| compound | symmetry | case | method | remark | result |
|---|---|---|---|---|---|
| IrCu5 | R32 | -2.25% biaxial strain in the (10-10) plane | DFT (PBEsol) | - | N(E) within ~0.2 eV of E_F 0.469 states/eV per atom; strain energy 9.762 meV/atom; ⟨σ_∥⟩ (tension positive) -5.532 GPa |
| C7H3ClN2O2 | P-1, #2 | at 1.5 GPa | rVV10 | doubtful | reciprocal of the direction-averaged inverse hole effective mass 3.154 m0 |